First-principles data

formula & space group & case & theory & CBM effective mass [m_0] \\
\hline
tetragonal LuAgS$_2$ & I4$_1$md, No. 109 & under 3 GPa pressure & PBEsol & 0.25 \\